Simulation summary

an O vacancy with added F near the interface of orthorhombic Hf0.5Zr0.5O2(100) on amorphous SiO2, 0.7 Å into the orthorhombic Hf0.5Zr0.5O2 from interface 1 / HSE06 (remark: one site in one model; shallow levels aren't counted) / stable charge with the Fermi level at the VBM of orthorhombic Hf0.5Zr0.5O2 1 e / stable charge with the Fermi level at the CBM of orthorhombic Hf0.5Zr0.5O2 -1 e